* scheelite-type AgTcO4 (I41/a), (112) surface: band alignment (HSE06, as a correction to r2SCAN+rVV10) (remark: about 0.6 eV less on a face of like energy) hole barrier height from rutile TiO2 (HSE06) -0.31 eV